{"formula": "bare Cu(111)", "case": "bis(cyclopentadienyl)dimethylhafnium adsorbed on a full inhibitor layer of butanethiol (bound by BuSH → C4H9S* + ½ H2; 6.1 per nm²), less one molecule per cell,, 1.48 nm² cell, gas at 10 Pa", "xc": "transition-state theory on r2SCAN+rVV10", "remark": "not checked against measurements; with estimated vibrations", "log10 of the equilibrium fractional coverage by the intact molecule, ignoring reactions (250 °C)": -8.7}
{"formula": "hydroxylated (-111) surface of monoclinic HfO2 with terminal and bridging OH coverages of 2.3 and 2.3 nm⁻², respectively", "case": "full inhibitor layer of (dimethylamino)trimethylsilane (bound by SiMe3(NMe2) + H* → SiC3H9* + C2H7N), inhibitor coverage 3.1 nm⁻² (molecules), 1.31 nm² cell", "xc": "rev-vdW-DF2//r2SCAN+rVV10", "remark": "r2SCAN+rVV10 missed its lab check on layers' densities and losses", "mean reaction energy per molecule [eV]": -0.85}
{"formula": "bare tungsten(110)", "case": "reaction [C3H5O]* + MoCl5 → Cl* + [C3H5O]MoCl4 at a full inhibitor layer of acetone (bound by acetone → C3H5O* + ½ H2; 4.7 per nm²), surface cell area 1.48 nm²", "xc": "optB88-vdW//r2SCAN+rVV10", "remark": "not checked against measurements", "reaction energy (from the separated reactants to the adsorbed products) [eV]": -1.61, "reaction energy (from the separated reactants to the separated products) [eV]": 0.10}
{"formula": "TiN(111) + 1 ML O (next-layer N sites) + 1/3 ML H (on O)", "case": "reaction O-H* + Zr(NMe2)4 → O-Zr(NMe2)3* + HNMe2 (with further changes of bonds; Zr(NMe2)4 = tetrakis(dimethylamido)zirconium), surface cell area 0.93 nm²", "xc": "optB88-vdW//r2SCAN+rVV10", "remark": "not checked against measurements; other bonds change too; the gaseous product is hardly bound there", "reaction energy (from the separated reactants to the adsorbed products) [eV]": -3.37}
{"formula": "bare Ru(0001)", "case": "bis(cyclopentadienyl)cobalt adsorbed on a full inhibitor layer of acetic acid (bound by AcOH → C2H3O2* + ½ H2; 7.6 per nm²), less one molecule per cell,, 1.57 nm² cell", "xc": "rev-vdW-DF2//r2SCAN+rVV10", "remark": "not checked against measurements", "molecular adsorption energy (negative if bound) [eV]": -0.34}
{"formula": "amorphous SiO2 with 4.1 OH/nm²", "case": "reaction [C10H22Si]H* + RuO4 → [C10H22Si]ORuO2(OH)* at a full inhibitor layer of (dimethylamino)dimethyl(octyl)silane (bound by SiMe2(nOct)(NMe2) + H* → SiC10H23* + C2H7N; 2.8 per nm²), A = 1.45 nm², P = 10 Pa", "xc": "transition-state theory on rev-vdW-DF2//r2SCAN+rVV10", "remark": "not checked against measurements; one patch of a glass that a learned potential made; the reference layer relaxed to a lower form; the slab has a lower form; with estimated vibrations", "log10 of the net rate per site in s⁻¹, ignoring competing reactions (150 °C)": -5.0, "log10 of the net rate per site in s⁻¹, ignoring competing reactions (250 °C)": -4.1, "log10 of the net rate per site in s⁻¹, ignoring competing reactions (350 °C)": -5.1}